According to r²SCAN, AgLiCs₂Cl₄ [#99] has a r2SCAN band gap without spin-orbit coupling of 3.31 eV.
According to r²SCAN, GaAuAg₂Y₄ [#166] has an average atomic basin volume of yttrium from Bader analysis of 16.7 Å³, an average atomic basin volume of silver from Bader analysis of 28.6 Å³, an average atomic basin volume of gold from Bader analysis of 33.1 Å³ and an average atomic basin volume of gallium from Bader analysis of 29.9 Å³.
At the r²SCAN level, the 99Ru Mössbauer spectrum of Ba5Ru2O9(O2) [C2/c] shows a Ru Mössbauer shift δ (w.r.t. Ru metal) of 0.06 mm/s, a Ru quadrupole interaction eQV_zz of -0.11 mm/s and a principal component of the electric field gradient at the ruthenium site of -1.43 ×10²¹ V/m².
At the r²SCAN level, Pd₃CaSi₂ [#12] shows a Ca 3d contribution to N(EF) in states per eV per Ca atom of 0.32, a Pd 4d contribution to N(EF) in states per eV per Pd atom of 0.25 and a Si 3p contribution to N(EF) in states per eV per Si atom of 0.49.
According to r²SCAN, Zn₂InO₆P [#15] has an n-type DOS effective mass of 0.35 mₑ, an effective density of states in the conduction band at room temperature of 5.1e+18 cm⁻³, an energy of the next conduction band above the lowest one of 2.50 eV, a mh of 2.7 mₑ, a valence band DOS mass of 5.1 mₑ and an effective density of states at the valence band edge at room temperature of 2.9e+20 cm⁻³.
According to r2SCAN shifted to the HSE06 gap, Mg₃Na₂H₈ [#12] has a 589 nm index of refraction with vibration direction approximately normal to (100) of 1.72, a principal refractive index at 589 nm (axis inclined 5° to c) of 1.76 and a nb(589 nm) of 1.78.
At the r²SCAN level, TiRb₂F₈ [#12] shows a r2SCAN band gap without spin-orbit coupling of 3.40 eV.
At the r²SCAN level, WFeP [Pnma] shows a W spin moment magnitude (with SOC) of 0.15 μB.
At the r2SCAN+U level, CuHo₂SrO₅ [#62] shows a principal component of the electric field gradient at the strontium site of 7.54 ×10²¹ V/m², an EFG asymmetry (Sr) of 0.54, an absolute value of the nuclear quadrupole coupling constant of strontium of 55.6 MHz, a highest ν_NQR(Sr) of 9.05 MHz, a principal component of the electric field gradient at the copper site of -13.6 ×10²¹ V/m² and an EFG asymmetry (Cu) of 0.02.
According to r²SCAN, AlPdZr [#194] has a R at λ = 450 nm of 55 %, a R at λ = 550 nm of 54 %, a R at λ = 633 nm of 58 % and a R at λ = 650 nm of 59 %.
At the r²SCAN level, MgAgF₄ [#14] shows a net magnetic moment μ of 0.00 μB per atom.
According to HSE, MnMg₂LaN₄ [#31] has a calculated minimum direct band gap of 2.13 eV.